Formula, Space group, System, Method, Result, measured
orthorhombic Th2Hg3Sn3, No. 47, spin-orbit: if heavy, "Ziman's formula (on r2SCAN's electron-phonon coupling, with PBEsol's spin-orbit correction)", "temperature coefficient of the phonon-limited resistivity at 300 K (r2SCAN, with any spin-orbit correction) 0.339 % per K", -
BaCuInF7, C2/c, -, r²SCAN, enthalpy of formation -2.97 eV/atom, -
zircon-type ZrSiO4, -, -, HSE06, computed direct band gap 6.77 eV; density ρ 4.66 g/cm³; energy above the convex hull of competing phases -20 meV/atom, density 4.68 g/cm³ (zircon (high))
monoclinic Ag2Ga2Te3S, No. 5, -, HSE06, computed direct band gap 1.44 eV, -
orthorhombic BeB2C2, No. 59, -, r2SCAN+rVV10, enthalpy of formation -0.15 eV/atom, -
NO3Br, P212121, -, HSE06+D3, computed bandgap 3.97 eV, -
Y2IrO6, P21/c, -, r²SCAN, bulk modulus B0 68 GPa, -
monoclinic AgAuO2, No. 14, -, r²SCAN, density ρ 9.67 g/cm³; energy above the convex hull of competing phases -45 meV/atom; E_coh 3.22 eV/atom, -
orthorhombic Mg2HgS3, No. 43, -, r2SCAN+rVV10, "largest squared coupling factor of the longitudinal thickness mode 2.7 %; maximum longitudinal piezoelectric strain coefficient 8.6 pC/N; largest e33 over all crystal orientations 0.47 C/m2; largest transverse piezoelectric stress coefficient e31,f of a film clamped in plane 0.44 C/m2; piezoelectric voltage coefficient g33 along the direction of its maximum 99.3 mV m/N; maximum energy harvesting figure of merit e31,f²/ε 2.3 GPa", -
matlockite-type strontium chloride fluoride, No. 129, -, "an optimally tuned hybrid (PBE-based, with a spin-orbit correction)", "computed Eg,dir − Eg,fund (OT hybrid functional) 0.00 eV", -
monoclinic Hf4CO, No. 10, -, r²SCAN, net magnetic moment μ 0.00 μ_B/atom, -
tetragonal AgZn2AlSe4, No. 121, -, r²SCAN, "phonon thermal conductivity κph in the direction where it is highest, from the Boltzmann equation with r2SCAN at 300 K 3.28 W/m·K", -
cubic Y12Co6Bi, No. 204, -, r²SCAN, net magnetic moment μ 0.06 μ_B/atom, -
TiTeS, P21/m, -, r2SCAN+D4, density ρ 4.66 g/cm³; energy above the convex hull of competing phases 27 meV/atom; N(EF) 0.23 per eV per atom, -
orthorhombic Sr2AuN, No. 63, -, G₀W₀@r2SCAN, "excited-electron lifetime at 2 eV from one-shot GW 7.7 fs; G0W0 electron inelastic mean free path at 2 eV 2.5 nm; G0W0 electron inelastic mean free path at 5 eV 0.86 nm; quasihole lifetime at 2 eV from one-shot GW 1.5 fs; hole λ_inel (2 eV, G₀W₀) 0.4 nm", -
Y2ScTe4, C2/m, -, r²SCAN, volume per atom 32.2 Å³ per atom, -